Computed values

- AlB2-type TiB2 [#191], Re dopant on a Ti site, 1-in-8 replacement: r2SCAN lattice constant a 3.027 Å, lattice constant c 3.204 Å, mean distance from the doped site to its 12 nearest neighbours 2.380 Å, change in volume per atom -0.432 %
- Hf4TaSe10 [#164]: r2SCAN+D3(BJ) lattice constant a 3.700 Å, lattice constant c 31.05 Å